Compound  Space group  Case  Functional  Remark  Result
NaO₁₂RbTa₄  F4̄3m, #216  -  DFT (r2SCAN)  -  N(E) within ~0.4 eV of E_F 0.539 states/eV per atom
FeCo4Ni  P3m1  Ga substituting for Co (site 4 of 4), under +1% of biaxial strain in the (0001) plane, 25% Ga  DFT-PBE  -  N(E) within ~0.4 eV of E_F 0.982 states/eV per atom; electron spin polarization in an energy window around E_F -33.48 %; total magnetic moment per cell 7.072 μ_B; largest single-site spin moment (m_max) 2.325 μ_B
Zr2SSe2Te  P3m1  -  vdW-DF-cx  -  N(E) within ~0.4 eV of E_F 0.450 states/eV per atom
La₅Sb₃  P6₃/mcm, #193  -  DFT-PBEsol  -  N(E) within ~0.4 eV of E_F 0.932 states/eV per atom
BrCl₇Ta₃  -  two-dimensional (2D) nanosheet  DFT (LDA)  doubtful: the average over energy may be far from the value at the Fermi level itself, and can even change the other way  N(E) within ~0.4 eV of E_F 0.247 states/eV per atom
rutile ruthenium oxide  -  gallium atom occupying a ruthenium lattice site, sublattice concentration 1/8  DFT (r2SCAN)  -  N(E) within ~0.4 eV of E_F 0.582 states/eV per atom
Al2NAs  P-4m2  -  DFT (r2SCAN)  -  N(E) within ~0.4 eV of E_F 0.166 states/eV per atom
Pt₂SiTeY₂  R3m, #160  neutral vacancy on the yttrium sublattice (10-fold site), calculated in a cell of 24 atoms  DFT-PBE  -  N(E) within ~0.4 eV of E_F 0.310 states/eV per atom
Ag4In  P-6m2  neutral Ag vacancy (site 5 of 5), 40-atom cell  DFT-PBEsol  doubtful  N(E) within ~0.4 eV of E_F 0.258 states/eV per atom
Sn (elemental tin)  P6₃/mmc, #194  -  AM05  -  N(E) within ~0.4 eV of E_F 0.076 states/eV per atom
Ag₅InSn₂  Pmm2, #25  gallium atom occupying a tin lattice site (site 2 of 2), doped with 25% gallium  DFT (r2SCAN)  -  N(E) within ~0.4 eV of E_F 0.284 states/eV per atom
HfSi₄Ti₃  Pm, #6  niobium atom occupying a titanium lattice site (site 3 of 3), doped with 16.7% niobium  DFT-PBEsol  -  N(E) within ~0.4 eV of E_F 0.394 states/eV per atom